When Ca2BCF3 in P4/nbm is calculated with r2SCAN+rVV10, the mean atomic volume is 12 Å³/atom.

When CdBaCl4 in I41/a is calculated with HSE, the theoretical minimum vertical gap between the valence and conduction bands is 5.51 eV.

We ran HSE on Nb4AgLi3O12 in R3 and found that its theoretical electronic band gap is 4.0 eV.

When CrMg2B6 in P6/mmm is calculated with r²SCAN, the fraction of incident solar radiation absorbed by a flat surface is 49 %, the plasmonic quality factor −ε1/ε2 at 633 nm is 0.00, the 633 nm reflectivity is 46 %, the polarised reflectance contrast ΔR at 633 nm is 16 points and the middle principal plasma frequency normalised by the highest is 0.96.

When ZnGeN2 in I-42d is calculated with HSE, the theoretical electronic band gap is 3.0 eV. When ZnGeN2 (orthorhombic, Pna21) is measured, the band gap is 3.3 eV (direct).

We ran r²SCAN on 2H-TaLiS2 in P63/mmc (temperature: 300) and found that its maximum directional lattice thermal conductivity at 300 K from the Boltzmann transport equation with r2SCAN is 18.43 W/(m·K), its smallest principal value of the lattice thermal conductivity tensor at 300 K calculated with the r²SCAN functional is 2.30 W/(m·K), its lattice thermal conductivity anisotropy κ_max/κ_min at 300 K (r2SCAN) is 8.0, its direction-averaged phonon thermal conductivity of the isotopically pure crystal at 300 K from the Boltzmann transport equation with r2SCAN is 13.16 W/(m·K), its mode-averaged phonon linewidth normalized by frequency at 300 K with the r2SCAN meta-GGA is 1.5 % and its proportion of κL due to wave-like phonon tunnelling at 300 K (Boltzmann equation, r2SCAN) is 1 %.

When Zn2Li2O3 in C2/m is calculated with r²SCAN, the crystal density is 3.87 g/cm3, the formation energy with respect to competing phases is 96 meV per atom and the E_coh is 3.79 eV atom⁻¹.

We ran PBEsol with the coupling to phonons on CdAgLa in P-62m and found that its electronic specific heat coefficient γ is 13.13 mJ/(mol K²).